DFT (r2SCAN) gives Ta4Nb3Pt (P4/mmm) a density of 14.17 g/cm³, a formation energy with respect to competing phases of 6 meV per atom, a cohesive energy Ec of 7.35 eV atom⁻¹ and a Fermi-level density of states of 0.62 per eV per atom.

r2SCAN+rVV10 gives ZrRhGe (Pnma) a density of 8.91 g/cm³, a formation energy with respect to competing phases of -89 meV per atom, a cohesive energy Ec of 6.31 eV atom⁻¹ and a Fermi-level density of states of 0.61 per eV per atom.

DFT (r2SCAN) gives a (11-21)-oriented CrSi2-type NbGe2 surface a *OH adsorption energy ΔE from r2SCAN of -1.36 eV, a *OOH adsorption energy ΔE from r2SCAN of 2.03 eV and a ΔEad(OH) − ΔEad(OOH) from DFT with r²SCAN of -3.385 eV.

HSE06 with spin-orbit coupling where it matters, averaged at 300 K, over all directions gives Cd2SnSiP4 (I-4) a ⟨mh*⟩ (HSE06) of 0.59 mₑ.